DFT results

Compound	Space group	Case	Method	Remark	Result
ordered Hf₂.₅Ti₀.₅Rh₂ (101)	P4/mmm	9.6 Å thick film	DFT (r2SCAN)	-	surface energy γ 2.38 J m-2
AsSb₃Zr₅	P6₃/mcm	Pb substituting for Sb (Pb_Sb), site fraction 1/12	DFT (r2SCAN)	-	N(E) within ~0.4 eV of EF 0.521 states/eV per atom
HgC4N2H4Br2	C2/m	neutral N vacancy, 26-atom cell, from the pure elements	r²SCAN+D3(BJ)	-	E_form 1.40 eV
CaO₄Rh₃	Pm3̄n	neutral vacancy on the O sublattice (V_O), 32-atom simulation cell	TM	doubtful: the average over energy may be far from the value at the Fermi level itself, and can even change the other way	N(E) within ~0.4 eV of EF 0.841 states/eV per atom
CdSeTe₄Zn₄ (100)	Imm2	4.3 Å thick film	HSEsol	-	CBM depth below vacuum 2.97 eV
NiRu₄Si₅	C2/m	-	HISS	-	N(E) within ~0.2 eV of EF 0.350 states/eV per atom
Br₂HTl	-	(100)-cut slab, thickness t ≈ 7 Å (ordered-cell indices), Cl substitution at the outermost Br sites	hybrid DFT (HSE06)	-	CBM depth below vacuum 2.93 eV
AlLaO₆W (112̄0)	P312	7.6 Å thick film	HISS+SOC	-	valence band maximum below the vacuum level 8.32 eV